Compound  Case  Theory  Smallest La–O separation [angstrom]
gaseous La(OAc)3⁺  doublet, rearranged, cation of: tris(acetato)lanthanum  ωB97X-D3(BJ)  2.386